Simulation summary

At the PW91 level, Al2GaIn2N6Sc (Cm) (remark: doubtful: it includes the strain energy of another functional's geometry) shows an energy of mixing from ScIn2Ga3N6 and ScIn2Al3N6 in the Cm structure of -5.397 meV/atom.

At the HSE06 level, the (10-10) surface of cinnabar (HgS) (P3221) (11.9 Å film) shows an electron affinity of 4.0 eV.

At the rev-vdW-DF2 level, the (100) hafnium(IV) oxide surface (P42/nmc) (5.3 Å film) shows an ionization energy of 4.9 eV.

At the PBE level, SSeZn2 (P63mc) shows a volume of 22 Å³/atom.

At the PBEsol level, a (110) slab of Mn-Fe-Co compound MnFeCo2 (P4mm) (3.4 Å film) shows a mean distance to the nearest neighbour of 2.388 Å, a distance between the film's outermost nuclei of 2.022 Å and a shortest distance between two atoms of 2.359 Å.

According to PBEsol, the neutral point defect V_Ag in Co-Ag-Al compound CoAgAl2 (P4/mmm) (32-atom cell) has a density of states within about 0.4 eV of the Fermi level of 0.394 states/eV per atom, a spin polarisation near the Fermi level of 6.94 %, a net spin moment of the cell of 3.922 μB and a largest spin moment on one atom of 0.518 μB.

According to rev-vdW-DF2, the neutral point defect W_i in NbS3SeW (P3m1) (24-atom cell, from the pure elements) (remark: doubtful: a reported test of magnetic order or of stability may not show what is said of it) has a formation energy of 0.7 eV.

According to PBEsol, a (311) film of Pd (about 10 Å thick, with Cu for the outermost Pd) has a calculated band gap of 0.0 eV.

At the PBE level, Zr substituting for Ti in Ti2CGe MAX phase (P63/mmc) (1 in 16) shows a lattice constant a of 3.106 Å, a lattice constant c of 13.06 Å, a mean distance from the doped site to its 3 nearest neighbours of 2.245 Å and a change in volume per atom of 1.583 %.

According to PBEsol, HfNbTiGeO8 (P222) (remark: doubtful) has a density of states within about 0.4 eV of the Fermi level of 0.231 states/eV per atom and a spin polarisation near the Fermi level of 90.37 %.

At the PBEsol level, a (100) slab of Mg-Pd-Zn compound Mg4PdZn (C2/m) (5.0 Å film) (remark: doubtful: it includes the strain energy of another functional's geometry) shows a surface energy of 0.9 J/m2.

At the GFN1-xTB (tight binding) level, GeSi5 (P3m1) shows a calculated widest gap near the Fermi level of 0.406 eV and a calculated gap between filled and empty levels of 0.406 eV.

According to PBE, the neutral point defect Si_Ti in titanium monosilicide (Cmmm) (32-atom cell, Si-rich) has a formation energy of 0.3 eV.

According to PET-MAD-S 1.6 (machine-learned potential), the (001) CN2Ti3 surface (Immm) (18.2 Å film) has a surface energy of 3.0 J/m2.

According to PBE, a (001) slab of Fe-Ni compound FeNi2 (I4/mmm) (10.6 Å film) has a mean distance to the nearest neighbour of 2.472 Å, a distance between the film's outermost nuclei of 8.706 Å and a shortest distance between two atoms of 2.456 Å.

At the PBE level, the Ti-Ir-Al compound Ti6Ir7Al16 (Fm-3m) shows a formation energy of -0.8 eV/atom.

At the vdW-DF level, the point defect Si_Ga in GaIn5P5Sb (P3m1) (1 in 4) (remark: doubtful: the moment doesn't fit the electron count, so bands are partly filled on this k-mesh) shows a net spin moment of the cell of 0.769 μB and a largest spin moment on one atom of 0.163 μB.

According to PBEsol, InAl5N6 (indium aluminum nitride) (Cm) has a bulk modulus of 188 GPa.

According to PBEsol, AsGa2Sb (Cm) has a density of states within about 0.4 eV of the Fermi level of 0.048 states/eV per atom.

At the PBEsol level, a (110) slab of Mn-Co-Ni compound Mn2CoNi (P4/mmm) (8.1 Å film) shows a net magnetic moment of 2.0 μB/atom.

According to r²SCAN, the point defect Hf_Zr in zirconium(III) nitride (P63/mmc) (25% Hf) has a lattice constant a of 3.173 Å, a lattice constant c of 5.474 Å and a mean distance from the doped site to its 6 nearest neighbours of 2.266 Å.

According to LDA, SnSiGe2 (P3m1) has a density of states within about 0.4 eV of the Fermi level of 0.073 states/eV per atom.

At the PBE level, a (010) slab of Mg-Cu compound Mg3Cu5 (Amm2) (12.0 Å film) (remark: doubtful: the k-mesh, or the interpolation on it, may be too coarse) shows a density of states within about 0.2 eV of the Fermi level of 0.376 states/eV per atom.

At the LAK level, the (110) sphalerite-type cadmium(II) selenide surface (13.2 Å film) (remark: doubtful: it includes the strain energy of another functional's geometry) shows a surface energy of 0.4 J/m2.